Calculated properties

Crystal; Symmetry; Case; Theory; Remark; Result
δ-GaSe; -; two-dimensional crystal, 3 monolayers; GLLB-SC; -; mean electron mass 0.15 m_e
trigonal LiCaAlF6; P312; (11-20) facet, film thickness 10.0 Å; PBEsol; -; electron affinity 2.21 eV
tetragonal In3AsSb2; I-4m2; (100) facet, film thickness 9.2 Å; PBE; -; "mean distance to the nearest neighbour 2.767 Å; distance between the film's outermost nuclei 7.592 Å; shortest distance between two atoms 2.650 Å"
monoclinic Mg3HgF8; P2/m; -; HSE06@PBE; -; theoretical band gap 4.84 eV
monoclinic BaSe2; C2/c; (010) facet, film thickness 7.2 Å; PBE; -; theoretical smallest direct gap 0.791 eV
tetragonal Ni2MnGa; I4/mmm; (100) facet, film thickness 5.6 Å; PBE; -; work function 4.40 eV
hexagonal W2S3Se; P-6m2; S-site As (AsS) (site 3 of 3), 1-in-18 replacement; PET-OMat-S (machine-learned potential); doubtful: it includes the strain energy of another functional's geometry; substitution energy 1.65 eV
orthorhombic Si4C3Ge; Pmm2; -; r²SCAN; -; density of states within about 0.4 eV of the Fermi level 0.094 states/eV per atom